DFT results

Sr4As2ClBr [P2/m]
functional: r²SCAN+D4
hole effective mass (harmonic mean over directions): 0.723 mₑ

ordered Ta0.5Nb0.5As [Imm2]
functional: rSCAN
remark: doubtful: it includes the strain energy of another functional's geometry
ΔHf: -0.74 eV per atom

Sn3Si6C [Imm2], +3% biaxial strain in the (001) plane
functional: r²SCAN
D(E) averaged from about 0.2 eV below to about 0.2 eV above EF: 0.151 states/eV per atom
strain energy: 16.31 meV atom⁻¹
mean in-plane stress σ∥ (positive = tensile): 3.848 GPa

CuZrMg [P4/nmm], on the lattice of MgZrAg
functional: r²SCAN+SOC
D(E) averaged from about 0.2 eV below to about 0.2 eV above EF: 0.415 states/eV per atom

PtRh3Mo4 [Cmm2]
functional: HSE06
ΔHf: -0.28 eV per atom

Au6VTa [Cmmm]
functional: PBEsol
bulk modulus B0: 185 GPa

ordered Cd0.5Mg0.5S0.25Te0.75 [P3m1]
functional: PBEsol
single-crystal elastic constant C13: 29.30 GPa
single-crystal elastic constant C33: 66.19 GPa
single-crystal elastic constant C44: 11.00 GPa
ν_VRH: 0.356
longitudinal sound velocity vl (polycrystalline): 3.566 km s⁻¹
transverse acoustic velocity vT in polycrystalline form: 1.684 km s⁻¹

MoTa [Fd-3m]
functional: PBEsol
resistivity ρ at 300 K: 6.1 μΩ cm

GaMn [P213], at 15 GPa
functional: PBEsol
remark: without LO-TO splitting
highest Γ-point phonon frequency: 355 cm⁻¹

KTaF6 [R-3m]
functional: EV93
average electron effective mass: 6.51 mₑ

B2NP [I-42d], +2% uniaxial strain along [100]
functional: HSE06
computed electronic band gap: 3.15 eV

FePdOTe [P4/nmm], at 4.5 GPa
functional: PBEsol
ΔV/V: -3.730 %

PtZr2S6 [P-3m1], +3% uniaxial strain along [1-100], other dimensions held
functional: r²SCAN+D3(BJ)
lowest optical phonon frequency at Γ (imaginary shown as negative): 24.85 cm⁻¹

WTi2Mg [P4/mmm]
functional: HSE06
volume: 17.7 Å³/atom

Al4NPAs2 [Pm], on the lattice of Ga4NPAs2
functional: r²SCAN
mean nearest-neighbor separation: 2.176 Å
avg. 1NN shell distance (Al site): 2.202 Å

LuO3 [Cmcm], +1% biaxial strain in the (001) plane
functional: PBEsol
lowest optical phonon frequency at Γ (imaginary shown as negative): -218.0 cm⁻¹